DFT results

[r2SCAN+rVV10] Nb2WMo4 (R3m), Mo-site Mn (next to 4 Mo and 4 Nb), 1 in 16: electronic DOS in a window of about ±0.4 eV centered on the Fermi energy = 0.495 states/eV per atom
[DFT (PBEsol)] TaIr2, (010) film, about 12 Å thick, with Au for the outermost Ir: electronic DOS in a window of about ±0.2 eV centered on the Fermi energy = 0.589 states/eV per atom
[DFT (PBEsol)] RuNi4 (I4/m): elastic stiffness c33 = 344.0 GPa, elastic stiffness c44 = 166.2 GPa, Hill-averaged Poisson ratio = 0.303, polycrystalline longitudinal elastic wave velocity v_l = 6.375 km/s, transverse elastic wave velocity in the polycrystal = 3.391 km/s, elastic Debye temperature θ_D = 508.1 K
[BLYP] Hf2NiGe2 (C2/m), (010)-oriented surface, 7.8 Å film: work function Φ = 3.99 eV
[DFT (r2SCAN)] AgGaTe2 (I-42d), Li substituting for Ag, 1 in 8: a = 6.368 angstrom, c lattice constant = 12.08 angstrom, average distance from the dopant site to its 4 nearest neighbors = 2.753 angstrom, per-atom volume change ΔV/V_0 = -0.291 %
[HSE12s] Mg2Sc2Ir4B (I4/mmm), (101)-oriented surface, 4.7 Å film: electronic DOS in a window of about ±0.2 eV centered on the Fermi energy = 0.394 states/eV per atom
[optB88-vdW] Rb2CrF6 (Fm-3m), neutral Rb self-interstitial, 36-atom cell, from the pure elements (remark: doubtful: it includes the strain energy of another functional's geometry): E_form = -3.55 eV
[optPBE-vdW] orthorhombic LuFeO3, (100)-oriented surface, 11.0 Å film (remark: doubtful: it includes the strain energy of another functional's geometry): surface energy σ = 1.30 J m⁻²
[hybrid DFT (HSE06)] Hf2NbWC4 (C2/m), (010)-oriented surface, 7.9 Å film: electronic DOS in a window of about ±0.2 eV centered on the Fermi energy = 0.268 states/eV per atom
[DFT (r2SCAN)] A15 V3Pt (Pm-3n), vanadium-site Pd, 1 in 24: a = 4.789 angstrom, average distance from the dopant site to its 14 nearest neighbors = 2.804 angstrom, per-atom volume change ΔV/V_0 = 0.338 %
[DFT (PBEsol)] MgV4S8 (F-43m): atomic volume = 17.6 A^3/atom
[MACE-MPA-0 (machine-learned potential)] Zr6N5O (C2/m): lowest zone-centre optic mode frequency (negative when imaginary) = 111.0 1/cm
[DFT (PBEsol)] TiCo2Pt (P4/mmm): electronic DOS in a window of about ±0.4 eV centered on the Fermi energy = 1.002 states/eV per atom, G_VRH = 149.4 GPa, polycrystalline Young's modulus (Hill) = 374.5 GPa, elastic stiffness c11 = 401.8 GPa, elastic stiffness c12 = 177.4 GPa, elastic stiffness c13 = 183.5 GPa
[DFT (r2SCAN)] Y6Al2C (Fm-3m), (111)-oriented surface, 5.5 Å film: theoretical VBM–CBM gap = 0.00 eV
[DFT (PBEsol)] Co2Pt2NiRh2 (Pm): formation energy per atom = 0.06 eV/atom
[PET-OMat-S (machine-learned potential)] Ba3SiO (Pnma), (001) surface, 7.4 Å film: surface energy σ = 0.27 J m⁻²